PBE+D3(BJ) run on Hf2Se3Te (space group P21/m), neutral Hf vacancy (next to 6 Se), 24-atom cell finished: mean outward NN displacement Δr around the defect = -0.280 Å, largest atomic shift in the host crystal = 1.858 Å
DFT (PBE) run on IrO2 (space group P42/mnm), neutral Ir vacancy, 24-atom cell finished: mean outward NN displacement Δr around the defect = 0.105 Å, largest atomic shift in the host crystal = 0.143 Å